First-principles data

formula & symmetry & functional & remark & highest zone-center phonon frequency [cm⁻¹] \\
\hline
K2Mg2SbBi & P4mm & DFT (LDA) & without LO-TO splitting & 268 \\
CTe2 & Cmce & r2SCAN+D3(BJ) & without LO-TO splitting & 1101 \\